Simulation summary

[HSE06 on r²SCAN+rVV10 geometries] free-standing (111) slab of polar orthorhombic (Pca21) ZrO₂ with 3 cation layers, P along c, 1 F⁻ adsorbed on the P+ surface and 1 F substituting for O on the P− surface per 46 Å² (remark: not checked against measurements; the k-mesh can miss a band edge): ionization energy at the positive polar face = 8.07 eV, ionisation energy at the polarisation's negative face = 7.70 eV, electron affinity χ of the positively poled surface = 2.72 eV, electron affinity of the negative polar surface = 2.35 eV, calculated band gap (counting any surface states) = 5.3 eV
[r²SCAN ΔSCF] zircon-type HfSiO₄, Sb_Hf defect, charge -1, atom: O with 1 Si at 1.61 Å, 1 Hf at 2.16 Å and 1 Sb at 2.24 Å, 2.2 Å from the defect (remark: such values missed their lab check): O 1s binding energy shift with respect to the pristine bulk = -0.76 eV, O 1s initial-state CLS vs. defect-free bulk = -0.60 eV, screening contribution to the O 1s binding-energy shift with respect to the pristine crystal = -0.16 eV
[a collision-limit estimate on r²SCAN-D4//PBE0-D3(BJ)] gas-phase reaction SiCl3(NMe2) → SiCl3 + NMe2 (remark: not checked against measurements): log₁₀ of the upper-bound high-pressure-limit rate coefficient in s⁻¹ at 200 °C = -21.0, log₁₀ of the upper-bound high-pressure-limit rate coefficient in s⁻¹ at 300 °C = -13.9, log₁₀ of the upper-bound high-pressure-limit rate coefficient in s⁻¹ at 400 °C = -8.9
[r²SCAN+rVV10//rev-vdW-DF2] CH₃CH(CH)OH* dissociation to CH₃CH(C)OH* + H* at the (0001) surface of cobalt (remark: the same calculation in rev-vdW-DF2 missed its lab check): activation energy from the adsorbed reactant = 0.48 eV